compound	symmetry	method	formation energy [eV per atom]
ordered GaSb0.875P0.125	P3m1, trigonal	BEEF-vdW	-0.17
Ti5Mn4Co	P4/mmm, tetragonal	DFT (PBEsol)	-0.34